With PET-OMat-S (machine-learned potential), we obtain for Mg2Rh (P-62m) an elastic stiffness coefficient c44 of 28.34 GPa, a Poisson's ratio (Voigt–Reuss–Hill average) of 0.325, an isotropic aggregate V_P of 4.974 km/s, a polycrystalline transverse sound velocity of 2.534 km/s and an elastic Debye temperature θ_D of 327.5 K.

Calculations on substitutional Mn on the Cr site (Mn_Cr) (14-fold site) in orthorhombic Cr3MoV4 (Pmmm, orthorhombic) (1 in 12) with r²SCAN yield an a of 2.944 angstrom, a b of 4.172 angstrom, a lattice parameter c of 8.259 angstrom, a ⟨d⟩ from the doped site to its 14 NNs of 2.707 angstrom and a relative change in volume per atom of -0.283 %.

With LDA, we obtain for a film, in (0001) orientation, of Co2Si3 (about 9 Å thick, with Al for the outermost Si) a mean density of states in a window of roughly ±0.2 eV centred on E_F of 0.290 states/eV per atom.

Calculations on substitutional N on the O site (NO) (1-fold site) in a sheet of CuSO4 (1 in 16) with HSE06 (remark: not the ground state; doubtful: it includes the strain energy of another functional's geometry) yield a substitutional energy of 4.94 eV.

With HSE06, we obtain for a (010) slab of orthorhombic SnSrS2 (Pmn2_1, orthorhombic) (11.8 Å film) (remark: doubtful: it includes the strain energy of another functional's geometry) a specific surface energy of 0.33 J m⁻².

With HISS, we obtain for a two-dimensional crystal of monoclinic MnPbBr4 (P2/m, monoclinic) (2 layers) a calculated band gap of 4.12 eV.

With BLYP, we obtain for substitutional Co on the Ni site (CoNi) in tetragonal Ni2ZrSi2 (I4/mmm, tetragonal) (1 in 10) a mean density of states in a window of roughly ±0.4 eV centred on E_F of 0.621 states/eV per atom, a spin polarization near E_F of -1.75 %, a net spin magnetic moment per cell of 0.744 Bohr magnetons and a maximum spin magnetic moment on a single atom of 0.391 Bohr magnetons.

With GGA-PBEsol, we obtain for monoclinic Sn8Rh4LaCa3 (Cm, monoclinic) a calculated band gap of 0.00 eV.

Calculations on a (010) slab of monoclinic NaSO2Br (P2_1/m, monoclinic) (8.2 Å film) with LDA yield a conduction band minimum below the vacuum level of 5.27 eV.

Calculations on the (100) surface of Ce2Pd2Pb (P4/mbm) (11.7 Å film) with HSEsol yield a mean density of states in a window of roughly ±0.2 eV centred on E_F of 0.914 states/eV per atom.

Calculations on orthorhombic ZnPdLa (Pnma, orthorhombic) with MS-PBEl yield a mean density of states in a window of roughly ±0.4 eV centred on E_F of 0.646 states/eV per atom.

With r²SCAN, we obtain for Br substituting for Te (site 1 of 2) in Sc4SnSbTe2 (P2/m) (12.5% Br) an a of 7.202 angstrom, a b of 4.157 angstrom, a lattice parameter c of 7.244 angstrom, a ⟨d⟩ from the doped site to its 6 NNs of 3.062 angstrom and a relative change in volume per atom of -0.231 %.

Calculations on a (0001) slab of hexagonal Mg4Ca3 (P6_3/m, hexagonal) (8.2 Å film) with MACE-MPA-0 (machine-learned potential) yield a specific surface energy of 0.48 J m⁻².

With BEEF-vdW, we obtain for orthorhombic Mo2NbTaS8 (Pmm2, orthorhombic) a mean density of states in a window of roughly ±0.4 eV centred on E_F of 0.368 states/eV per atom.

Calculations on substitutional Cl on the Se site (ClSe) (site 2 of 2) in orthorhombic PdNa2Se2 (Cmc2_1, orthorhombic) (12.5% Cl) with r2SCAN+D3(BJ) (remark: doubtful) yield a net spin magnetic moment per cell of 0.333 Bohr magnetons and a maximum spin magnetic moment on a single atom of 0.105 Bohr magnetons.

Calculations on a (11-20) slab of rhombohedral Pb2SeTe (R3m, rhombohedral) (4.3 Å film) with GGA-PBEsol yield a specific surface energy of 0.28 J m⁻².

With r²SCAN, we obtain for a (100) slab of tetragonal In3CuLa (I4mm, tetragonal) (4.5 Å film) a specific surface energy of 0.89 J m⁻².

Calculations on substitutional vanadium on the Al site in zincblende AlSb (1 in 16) with r²SCAN yield an a of 6.181 angstrom, a ⟨d⟩ from the doped site to its 4 NNs of 2.686 angstrom and a relative change in volume per atom of 0.223 %.

Calculations on substitutional Ca on the Mg site (CaMg) in tetragonal Rh6WMg (P4/mmm, tetragonal) (1 in 4) with GGA-PBEsol yield a mean density of states in a window of roughly ±0.4 eV centred on E_F of 0.862 states/eV per atom.

With r²SCAN, we obtain for the (001) surface of Hf5Bi4 (I4/m) (5.7 Å film) a mean density of states in a window of roughly ±0.2 eV centred on E_F of 0.796 states/eV per atom.

Calculations on Ag substituting for Cd in H2CdO2 (Cm) (1 in 6) with MACE-MPA-0 (machine-learned potential) yield a substitutional energy of 2.38 eV.

Calculations on hexagonal AlSc3N2 (P6_3/mmc, hexagonal) with LDA yield a mean density of states in a window of roughly ±0.4 eV centred on E_F of 0.395 states/eV per atom.

With GGA-PBEsol, we obtain for the neutral P self-interstitial (P_i) in monoclinic AlIn2P3 (Pm, monoclinic) (24-atom cell) (remark: doubtful) a net spin magnetic moment per cell of 0.111 Bohr magnetons and a maximum spin magnetic moment on a single atom of 0.025 Bohr magnetons.

Calculations on Sr substituting for La in LaScB2O6 (R-3) (1 in 4) with HSE06 yield a calculated widest gap in the density of states around E_F of 6.332 eV, a calculated energy gap between occupied and unoccupied states of 0.000 eV, a net spin magnetic moment per cell of 1 Bohr magnetons and a maximum spin magnetic moment on a single atom of 0.075 Bohr magnetons.